DFT results

one Mo atom on free-standing pristine monolayer 1T-HfS2, at the transition state for passing through by r2SCAN+rVV10 => distance from the sheet's mid-plane 0.25 Å, Bader charge of Mo 0.49 e, Hirshfeld moment of Mo 0.09 μB, net spin moment 0 μB, shortest Mo-S distance 2.37 Å, shortest Mo-Hf distance 2.52 Å
lone aluminum atom on a free-standing one-layer 1H-MoS$_2$ membrane with a small pore of two neighbouring missing S columns, where it lands by r2SCAN+rVV10 (remark: this method missed its lab check) => distance from the sheet's mid-plane 2.83 Å
one Pd atom on free-standing monolayer 1H-MoSe2 with two neighbouring empty Se columns, at the transition state for passing through by r2SCAN+rVV10 => distance from the sheet's mid-plane 0.50 Å, Bader charge of Pd -0.18 e, Hirshfeld moment of Pd 0.00 μB, net spin moment 0 μB, shortest Pd-Mo distance 2.31 Å, shortest Pd-Se distance 2.62 Å
isolated Bi atom on a suspended pristine 1T-HfSe$_2$ monolayer, at the transition state for passing through by r2SCAN+rVV10 => distance from the sheet's mid-plane 0.97 Å, Bader charge of Bi 0.27 e, shortest Bi-Se distance 2.69 Å, shortest Bi-Hf distance 2.81 Å, deformation energy of the sheet 4.34 eV